Computed values

wurtzite AlN [P63mc], Bi on Al's site, neutral, averaged over directions; PBEsol (partly with r2SCAN force constants) + T-matrix and Boltzmann transport (remark: the same calculation in r2SCAN missed its lab check); threshold defect concentration (lowering the lattice thermal conductivity at 300 K by 10%): 1.4e+18 cm⁻³; threshold defect concentration (lowering the lattice thermal conductivity at 300 K by 50%): 3.1e+19 cm⁻³
c-Si, point defect N<sub>Si</sub>, +1 charge state, excluding phonon scattering by free carriers; PBEsol (partly with r2SCAN force constants) + T-matrix and Boltzmann transport (remark: the same calculation in r2SCAN missed its lab check on dopants that give free carriers); threshold defect concentration (lowering the lattice thermal conductivity at 300 K by 10%): 2.7e+19 cm⁻³; threshold defect concentration (lowering the lattice thermal conductivity at 300 K by 50%): 7.3e+20 cm⁻³
zinc-blende GaP [F-43m], V on Ga's site, neutral, 2 unpaired electrons; PBEsol (partly with r2SCAN force constants) + T-matrix and Boltzmann transport (remark: the same calculation in r2SCAN missed its lab check; leaves out scattering by the defect's spin or reorientation; from a small supercell, whose images affect the defect strongly); threshold defect concentration (lowering the lattice thermal conductivity at 300 K by 10%): 1.2e+19 cm⁻³; threshold defect concentration (lowering the lattice thermal conductivity at 300 K by 50%): 1.7e+20 cm⁻³
zinc-blende BAs, point defect Ti<sub>B</sub>, neutral defect with 1 unpaired electron, Ti moves off the site, effectively an interstitial with an adjacent vacancy; r2SCAN + T-matrix and Boltzmann transport (remark: this method missed its lab check; leaves out scattering by the defect's spin or reorientation; rough, as its electronic state depends on the k-points); threshold defect concentration (lowering the lattice thermal conductivity at 300 K by 10%): 2e+17 cm⁻³; threshold defect concentration (lowering the lattice thermal conductivity at 300 K by 50%): 2e+18 cm⁻³
4H-SiC, point defect Se<sub>C</sub>, 4H phase, defect on the C h site, charge state +2, without free-carrier scattering, orientationally averaged; HSE06 (partly with r2SCAN force constants) + T-matrix and Boltzmann transport (remark: the same calculation in r2SCAN missed its lab check on dopants that give free carriers; the defect's scattering is probably a little low); threshold defect concentration (lowering the lattice thermal conductivity at 300 K by 10%): 2e+18 cm⁻³; threshold defect concentration (lowering the lattice thermal conductivity at 300 K by 50%): 4.9e+19 cm⁻³
zinc-blende InP [F-43m], point defect Si<sub>i</sub>, +2 charge state, excluding phonon scattering by free carriers; HSE06 (partly with r2SCAN force constants) + T-matrix and Boltzmann transport (remark: the same calculation in r2SCAN missed its lab check on dopants that give free carriers; the defect's scattering is probably a little low); threshold defect concentration (lowering the lattice thermal conductivity at 300 K by 10%): 3.3e+18 cm⁻³; threshold defect concentration (lowering the lattice thermal conductivity at 300 K by 50%): 5.3e+19 cm⁻³
zinc-blende GaAs [F-43m], Al on Ga's site, neutral; HSE06 (partly with r2SCAN force constants) + T-matrix and Boltzmann transport (remark: the same calculation in r2SCAN missed its lab check); threshold defect concentration (lowering the lattice thermal conductivity at 300 K by 10%): 6.7e+19 cm⁻³
c-BN, point defect H<sub>N</sub>, net charge: +1, unpaired electrons: 1, free-carrier scattering omitted; HSE06 (partly with r2SCAN force constants) + T-matrix and Boltzmann transport (remark: the same calculation in r2SCAN missed its lab check on dopants that give free carriers; the defect's scattering is probably a little low; leaves out scattering by the defect's spin or reorientation; from a small supercell, whose images affect the defect strongly); threshold defect concentration (lowering the lattice thermal conductivity at 300 K by 10%): 2.1e+18 cm⁻³; threshold defect concentration (lowering the lattice thermal conductivity at 300 K by 50%): 3.5e+19 cm⁻³
zinc-blende BP, point defect Ti<sub>B</sub>, q = +1, Ti relaxed off-site, no electron–phonon scattering; PBEsol (partly with r2SCAN force constants) + T-matrix and Boltzmann transport (remark: the same calculation in r2SCAN missed its lab check on dopants that give free carriers; from a small supercell, whose images affect the defect strongly); threshold defect concentration (lowering the lattice thermal conductivity at 300 K by 10%): 1.3e+18 cm⁻³; threshold defect concentration (lowering the lattice thermal conductivity at 300 K by 50%): 2.6e+19 cm⁻³
wurtzite GaN [P6<sub>3</sub>mc], point defect Gd<sub>Ga</sub>, neutral defect, directionally averaged; PBEsol (partly with r2SCAN force constants) + T-matrix and Boltzmann transport (remark: the same calculation in r2SCAN missed its lab check; from a small supercell, whose images affect the defect strongly); threshold defect concentration (lowering the lattice thermal conductivity at 300 K by 10%): 3e+18 cm⁻³; threshold defect concentration (lowering the lattice thermal conductivity at 300 K by 50%): 6.1e+19 cm⁻³
zinc-blende AlP [F-43m], point defect Ga<sub>Al</sub>, zero net charge; HSE06 (partly with r2SCAN force constants) + T-matrix and Boltzmann transport (remark: the same calculation in r2SCAN missed its lab check); threshold defect concentration (lowering the lattice thermal conductivity at 300 K by 10%): 1.1e+19 cm⁻³; threshold defect concentration (lowering the lattice thermal conductivity at 300 K by 50%): 1.7e+20 cm⁻³
bixbyite In<sub>2</sub>O<sub>3</sub>, point defect As<sub>In</sub>, indium site of S<sub>6</sub> point symmetry, charge q = +2, scattering from mobile carriers omitted; PBEsol (partly with r2SCAN force constants) + T-matrix and Boltzmann transport (remark: the same calculation in r2SCAN missed its lab check on dopants that give free carriers; the defect's scattering is probably a little low); threshold defect concentration (lowering the lattice thermal conductivity at 300 K by 10%): 1.3e+20 cm⁻³
periclase (MgO), point defect B<sub>O</sub>, q = +3, B displaced from the lattice site on relaxation, similar to a vacancy–interstitial complex, without phonon–carrier scattering; PBEsol (partly with r2SCAN force constants) + T-matrix and Boltzmann transport (remark: the same calculation in r2SCAN missed its lab check on dopants that give free carriers; the defect's scattering is probably a little low); threshold defect concentration (lowering the lattice thermal conductivity at 300 K by 10%): 1.5e+19 cm⁻³; threshold defect concentration (lowering the lattice thermal conductivity at 300 K by 50%): 2e+20 cm⁻³
zinc-blende InAs, point defect F<sub>As</sub>, uncharged defect, fluorine relaxed away from the ideal site, effectively an interstitial with an adjacent vacancy; r2SCAN + T-matrix and Boltzmann transport (remark: this method missed its lab check; the host's gap nearly or wholly closes in this functional; rough, as a distortion around the defect is nearly unstable); threshold defect concentration (lowering the lattice thermal conductivity at 300 K by 10%): 2.7e+18 cm⁻³; threshold defect concentration (lowering the lattice thermal conductivity at 300 K by 50%): 4.3e+19 cm⁻³
cubic diamond (C), point defect Sn<sub>C</sub>, zero net charge; PBEsol (partly with r2SCAN force constants) + T-matrix and Boltzmann transport (remark: the same calculation in r2SCAN missed its lab check; from a small supercell, whose images affect the defect strongly); threshold defect concentration (lowering the lattice thermal conductivity at 300 K by 10%): 1.2e+18 cm⁻³; threshold defect concentration (lowering the lattice thermal conductivity at 300 K by 50%): 1.8e+19 cm⁻³
rutile SnO<sub>2</sub>, point defect C<sub>Sn</sub>, uncharged, C shifted off its lattice site, akin to an interstitial next to a vacancy, mean over directions; r2SCAN + T-matrix and Boltzmann transport (remark: this method missed its lab check); threshold defect concentration (lowering the lattice thermal conductivity at 300 K by 10%): 7.5e+18 cm⁻³; threshold defect concentration (lowering the lattice thermal conductivity at 300 K by 50%): 1e+20 cm⁻³
Ge-I, point defect Se<sub>Ge</sub>, zero net charge; HSE06 (partly with r2SCAN force constants) + T-matrix and Boltzmann transport (remark: the same calculation in r2SCAN missed its lab check; rough, as its electronic state depends on the k-points; the force constants are rough); threshold defect concentration (lowering the lattice thermal conductivity at 300 K by 10%): 9.3e+18 cm⁻³; threshold defect concentration (lowering the lattice thermal conductivity at 300 K by 50%): 1.5e+20 cm⁻³
monoclinic HfO<sub>2</sub> [P2<sub>1</sub>/c], oxygen vacancies, 4-fold coordinated O site, charge state 0, isotropic average; PBEsol (partly with r2SCAN force constants) + T-matrix and Boltzmann transport (remark: the same calculation in r2SCAN missed its lab check; the host's anharmonic force constants fit less well than usual; a lower structure may have been missed; this charge state may not be the stable one); threshold defect concentration (lowering the lattice thermal conductivity at 300 K by 10%): 1.9e+20 cm⁻³
sapphire (Al<sub>2</sub>O<sub>3</sub>), point defect P<sub>O</sub>, defects of charge -1, no scattering by free electrons or holes, mean over crystal directions; r2SCAN + T-matrix and Boltzmann transport (remark: this method missed its lab check on dopants that give free carriers; the defect's scattering is probably a little low); threshold defect concentration (lowering the lattice thermal conductivity at 300 K by 10%): 2.6e+19 cm⁻³; threshold defect concentration (lowering the lattice thermal conductivity at 300 K by 50%): 4.2e+20 cm⁻³
wurtzite BeO [P6<sub>3</sub>mc], point defect F<sub>i</sub>, defects of charge -1, no scattering by free electrons or holes, mean over crystal directions; HSE06 (partly with r2SCAN force constants) + T-matrix and Boltzmann transport (remark: the same calculation in r2SCAN missed its lab check on dopants that give free carriers; the defect's scattering is probably a little low); threshold defect concentration (lowering the lattice thermal conductivity at 300 K by 10%): 4.8e+18 cm⁻³; threshold defect concentration (lowering the lattice thermal conductivity at 300 K by 50%): 5.7e+19 cm⁻³
zinc-blende Ge<sub>0.5</sub>Si<sub>0.5</sub>, point defect P<sub>i</sub>, ordered cell, defect charge +1, scattering by free carriers not included; HSE06 (partly with r2SCAN force constants) + T-matrix and Boltzmann transport (remark: the same calculation in r2SCAN missed its lab check on dopants that give free carriers; from a small supercell, whose images affect the defect strongly; the real, disordered material conducts heat much less well; rough, as an atom is too loosely held to be harmonic); threshold defect concentration (lowering the lattice thermal conductivity at 300 K by 10%): 5.2e+18 cm⁻³; threshold defect concentration (lowering the lattice thermal conductivity at 300 K by 50%): 7.6e+19 cm⁻³
ZnInGaO<sub>4</sub> [R3m], point defect F<sub>i</sub>, orientationally averaged, ordered configuration, -1 charge state, without scattering by free carriers; HSE06 (partly with r2SCAN force constants) + T-matrix and Boltzmann transport (remark: the same calculation in r2SCAN missed its lab check on dopants that give free carriers; the defect's scattering is probably a little low; the real, disordered material conducts heat much less well); threshold defect concentration (lowering the lattice thermal conductivity at 300 K by 10%): 5e+19 cm⁻³
beta-Si<sub>3</sub>N<sub>4</sub> [P6<sub>3</sub>/m], point defect P<sub>N</sub>, uncharged P substituting for 6h N, relaxed off-site, avg. over all directions; PBEsol (partly with r2SCAN force constants) + T-matrix and Boltzmann transport (remark: the same calculation in r2SCAN missed its lab check; may not be converged in the phonon mesh; this method makes the pure crystal's conductivity far too high; a defect's relative effect may be much too large); threshold defect concentration (lowering the lattice thermal conductivity at 300 K by 10%): 7.4e+18 cm⁻³; threshold defect concentration (lowering the lattice thermal conductivity at 300 K by 50%): 1.1e+20 cm⁻³
B4 ZnO, point defect S<sub>O</sub>, neutral defect, directionally averaged; r2SCAN + T-matrix and Boltzmann transport (remark: this method missed its lab check); threshold defect concentration (lowering the lattice thermal conductivity at 300 K by 10%): 4.4e+19 cm⁻³; threshold defect concentration (lowering the lattice thermal conductivity at 300 K by 50%): 8.2e+20 cm⁻³